DFT results

monoclinic gallium aluminum phosphide (Ga2AlP3) in Cm, under biaxial strain of +2% in the (010) plane, other dimensions fixed | PBEsol | hole conductivity effective mass (directional harmonic mean): 0.281 mₑ | E_strain: 9.802 meV per atom | half-trace of the in-plane stress tensor (compression negative): 3.867 GPa
monoclinic strontium zirconium oxide (Sr2Zr3O8) in C2/m, at p = 12 GPa | r²SCAN | hole conductivity effective mass (directional harmonic mean): 1.940 mₑ
trigonal zirconium platinum sulfide (Zr2PtS6) in P-3m1 | r²SCAN+D3(BJ) | hole conductivity effective mass (directional harmonic mean): 1.082 mₑ | modulus of rigidity (Hill average): 30.14 GPa | E_VRH: 73.43 GPa | elastic stiffness constant C11: 163.8 GPa | elastic stiffness constant C12: 36.88 GPa
AgAlS2 in Pna21, +3% uniaxial strain along [001] | r²SCAN (remark: doubtful) | hole conductivity effective mass (directional harmonic mean): 1.106 mₑ
monoclinic AuBr2ClCs2Rb2 in P2/m | LDA (remark: doubtful) | hole conductivity effective mass (directional harmonic mean): 1.080 mₑ
cubic lithium copper zirconium telluride (LiCu3ZrTe4) in P-43m | PBEsol | hole conductivity effective mass (directional harmonic mean): 0.423 mₑ | modulus of rigidity (Hill average): 15.72 GPa | E_VRH: 42.06 GPa | elastic stiffness constant C11: 67.98 GPa | elastic stiffness constant C12: 30.72 GPa
cubic cesium potassium gallium fluoride (Cs2KGaF6) in Fm-3m, uniaxial strain ε = +3% along [001] | PBEsol (remark: doubtful) | hole conductivity effective mass (directional harmonic mean): 9.251 mₑ
rhombohedral ordered Ge0.1875Si0.8125 in R3m, at the lattice parameters of Sn3Si13 | PBEsol | hole conductivity effective mass (directional harmonic mean): 0.160 mₑ
C8H6Te2 in P21/c | LDA (remark: doubtful) | hole conductivity effective mass (directional harmonic mean): 1.405 mₑ
triclinic BaP10Si7 in P1, under biaxial strain of -1.6% in the (001) plane | PBEsol | hole conductivity effective mass (directional harmonic mean): 0.750 mₑ | E_strain: 4.673 meV per atom | half-trace of the in-plane stress tensor (compression negative): -2.316 GPa
hexagonal cesium rubidium sodium arsenide (CsRbNaAs) in P63mc, at p = 4 GPa | HSE06 (remark: doubtful: two programs disagree under PBEsol) | hole conductivity effective mass (directional harmonic mean): 1.347 mₑ
cubic calcium tantalum oxide (Ca2Ta2O7) in Fd-3m, uniaxial strain ε = +0.5% along [110] | r²SCAN | hole conductivity effective mass (directional harmonic mean): 1.704 mₑ | E_strain: 0.219 meV per atom | applied uniaxial stress (σ > 0 for tension): 1.346 GPa
CoAg3C6N6 in P-31m | revTPSS | hole conductivity effective mass (directional harmonic mean): 1.110 mₑ
CdCoAl4O8 in F-43m | r²SCAN+rVV10 | hole conductivity effective mass (directional harmonic mean): 4.394 mₑ | largest atomic spin magnetic moment: 2.553 Bohr magnetons
rhombohedral sodium mercury fluoride (NaHgF3) in R3c | vdW-DF3-opt2 (remark: doubtful) | hole conductivity effective mass (directional harmonic mean): 2.922 mₑ
orthorhombic strontium platinum hydride (SrPtH4) in Immm | r²SCAN | hole conductivity effective mass (directional harmonic mean): 0.490 mₑ